## a-SiO2 with OH:Si = 1:6 (Si36O75H6 cell), reaction Si-OH + HF → Si-F + H2O of one molecule with one Si-OH bond, at one 1.61 Å bond picked as typical, with the attacked Si bonded to 4 O, and the leaving O to 1 H and 1 Si at an angle of 127° to the bond
PBE0-D3(BJ) on r2SCAN+rVV10 geometries results
remark: not checked against measurements; the glass is a bond-switching model
energy of the pre-reaction complex relative to the gas-phase molecule and the bare glass: -0.45 eV